First-principles data

hexagonal BaCaNH in P6_3mc, +1.2% uniaxial strain along [0001] by r²SCAN (remark: doubtful) → direction-averaged hole mass m_h (harmonic mean) 1.899 m_e
half-Heusler TiPtGe in F-43m, +2.4% biaxial strain in the (110) plane by B3PW91 → theoretical energy band gap 1.8 eV